compound & space group & case & theory & remark & harmonic wavenumber [cm-1] \\
\hline
Si(100)-(2×1), with one NH2 and one H on each dimer, and every NH2 on the same side of the row & - & band of the bend of NH bonded to Mo and Si (the higher in wavenumber of 2 such; one mode per cell) at the reacting site after the step N-H* + MoO2Cl2 → N-MoO2Cl* + HCl, 1.2 nm² cell & PBEsol & the product may have lower forms & 1183 \\
monoclinic HfO2 & P21/c & Sn on Hf's site next to interstitial N, charge +2, C1 symmetry, local vibrational mode: the highest of 2 & HSE06 at r2SCAN's lattice & its lab check passed, but had no case like this & 1190 \\
α-cristobalite SiO2(101) with 4.9 single silanols per nm² & - & band of the wag of SiH2 bonded to I and O (mixed with the bend of OH bonded to Si; one mode per cell) at the reacting site after the step O-H* + SiH2I2 → O-SiH2I* + HI, 1.6 nm² cell & rev-vdW-DF2 & such values missed their lab check in r2SCAN+rVV10; the product may have lower forms & 834 \\
β-Si3N4(0001) with 6.0 NH2 and 6.0 NH per nm² & - & loss peak (mostly the antisymmetric N-H stretch of weakly hydrogen-bonded NH2 bonded to Si) in the infrared difference spectrum (after less before, reacting groups only, field normal to the surface, 20 cm-1 line width) of the step N-H* + SiMe3(NMe2) → N-SiMe2(NMe2)* + CH4, 1.5 nm² cell & r2SCAN+rVV10 & such values missed their lab check in r2SCAN+rVV10; the product may have lower forms & 3600 \\